When HfCr<sub>2</sub>N (space group Cmmm) is calculated with r2SCAN+rVV10, the electronic density of states near the Fermi level (within about 0.2 eV) is 0.816 states/eV per atom and the ⟨v<sub>F</sub>⟩ is 2.368 10⁵ m/s.

When Hf<sub>2</sub>Ti<sub>3</sub>CN<sub>4</sub> (space group I4mm) is calculated with optB86b-vdW, the theoretical bandgap is 0.00 eV.

We ran r2SCAN meta-GGA on rubidium tetrafluoromanganate(II) (space group I4/mmm) (remark: doubtful: two programs disagree under PBEsol) and found that its Voigt-Reuss-Hill Poisson ratio ν<sub>VRH</sub> is 0.318, its aggregate shear-wave velocity V<sub>S</sub> is 2.166 km s⁻¹ and its Debye temperature from elastic constants is 277.2 K.

We ran PET-OMat-S (machine-learned potential) on ScB12 (space group Fm-3m) and found that its lowest zone-center optical phonon frequency (negative if imaginary) is -45.38 cm^-1.

We ran SCAN on ordered WPtS<sub>1.5</sub>Se<sub>2.5</sub> (space group Pm) and found that its electronic density of states near the Fermi level (within about 0.4 eV) is 0.193 states/eV per atom.

When Ag<sub>2</sub>CdSiSe<sub>3</sub>Te (space group Cm) (at 1.5 GPa) is calculated with r2SCAN+D3(BJ), the theoretical E<sub>g</sub> (direct) is 0.791 eV.

When Mg<sub>7</sub>S<sub>2</sub>Se<sub>2</sub>Te<sub>3</sub> (space group R3m) (-2.25% (11-20) biaxial strain, out-of-plane dimension fixed) is calculated with r2SCAN meta-GGA, the theoretical E<sub>g</sub> (direct) is 2.112 eV.

When BaMg<sub>2</sub>AgSi (space group I4mm) is calculated with PET-OMAD-S (machine-learned potential), the single-crystal elastic constant C44 is 26.71 GPa, the Voigt-Reuss-Hill Poisson ratio ν<sub>VRH</sub> is 0.264, the polycrystalline P-wave velocity is 4.165 km s⁻¹, the aggregate shear-wave velocity V<sub>S</sub> is 2.358 km s⁻¹ and the Debye temperature from elastic constants is 268.8 K.